Computed values

Fe segregated at the Σ5 (210)[001] symmetric tilt grain boundary in fcc Cu, substituting for Cu 1.1 Å from the boundary plane, one solute atom per 0.86 nm² by r2SCAN (remark: this method missed its lab check) → segregation energy from a substitutional site in bulk Cu (negative if bound) 0.05 eV